Calculated properties

At the r2SCAN+D3(BJ) level, Sb substituting for Te (site 2 of 3) in Mg2Cd3Se2Te3 (Cm) (1 in 9) (remark: doubtful) shows a substitution energy of 1.94 eV.
At the HSE level, a (100) surface slab of ZrMo4 (about 7 Å thick ({210} on the underlying cubic axes), with W for the outermost Mo) shows a work function φ of 4.52 eV.